Computed values

orthorhombic AuCu₃V₂Nb₄ in Amm2
functional: MGGAC
N(E) within ~0.4 eV of EF: 0.650 states/eV per atom

TaNb2Au6Pb3 in Cmmm, on the lattice of TaNb2Au6Ga3
functional: PBEsol
N(E) within ~0.4 eV of EF: 0.470 states/eV per atom

tetragonal Au₂Ni₄MnMgN₂ in I4/mmm
functional: r²SCAN+rVV10
remark: not the ground state
N(E) within ~0.4 eV of EF: 0.491 states/eV per atom
spin polarization ratio near the Fermi energy: -4.01 %
highest spin magnetic moment among all atomic sites: 3.204 μ_B
ΔH_mix relative to MgNi₂AuN (P4/mmm) and MnNi₂AuN (P4/mmm): -28.20 meV per atom

trigonal Sn₂CuCo in P-3m1
functional: rVV10
N(E) within ~0.4 eV of EF: 0.650 states/eV per atom

TaGa2Al3 in P-4m2
functional: HSE06
N(E) within ~0.4 eV of EF: 0.355 states/eV per atom

tetragonal AuAgPt₂Zr₈ in I4/mmm
functional: r²SCAN-L
N(E) within ~0.4 eV of EF: 0.649 states/eV per atom

monoclinic Sn₂AlAg₃Sr₆ in C2, uniaxial [001] strain of +2%, laterally clamped
functional: r2SCAN
N(E) within ~0.4 eV of EF: 0.640 states/eV per atom
strain-induced change in total energy: 2.413 meV per atom
uniaxial stress (tension positive): 1.103 GPa

tetragonal InCu₅F₈ in I-4
functional: BLYP
N(E) within ~0.4 eV of EF: 0.247 states/eV per atom

orthorhombic RuNbTa in Fmm2
functional: HISS
N(E) within ~0.4 eV of EF: 0.518 states/eV per atom
ω_max(Γ) of the simulation cell: 272.9 1/cm
ΔH_mix relative to Ta₂Ru (I4/mmm) and Nb₂Ru (I4/mmm): -4.948 meV per atom

tetragonal AuV in P4/mmm
functional: PBEsol+SOC
N(E) within ~0.4 eV of EF: 1.226 states/eV per atom

monoclinic MoV₃ in C2/m
functional: r2SCAN
N(E) within ~0.4 eV of EF: 1.196 states/eV per atom

YTiB4 in Pmmm
functional: LAK
N(E) within ~0.4 eV of EF: 0.220 states/eV per atom

Sn3TaSe6Te2 in P2/m
functional: r²SCAN+rVV10
N(E) within ~0.4 eV of EF: 0.223 states/eV per atom

monoclinic Y₆C₂NO₃ in C2/m, pressurized to 4 GPa
functional: r2SCAN
N(E) within ~0.4 eV of EF: 0.131 states/eV per atom

trigonal W₂V₃Nb in P3m1
functional: PBEsol
N(E) within ~0.4 eV of EF: 1.122 states/eV per atom
polycrystalline shear modulus in the Voigt-Reuss-Hill approximation: 54.69 GPa
Hill Young's modulus EH: 152.1 GPa
ω_max(Γ) of the simulation cell: 287.4 1/cm
ΔH_mix relative to V₂W (P-3m1) and Nb₂W (P-3m1): 31.15 meV per atom
polycrystalline Poisson's ratio ν (Hill average): 0.391

orthorhombic Mn₂Ca₃O₅ in Immm
functional: r²SCAN+rVV10
N(E) within ~0.4 eV of EF: 0.128 states/eV per atom
spin polarization ratio near the Fermi energy: 1.77 %
highest spin magnetic moment among all atomic sites: 3.072 μ_B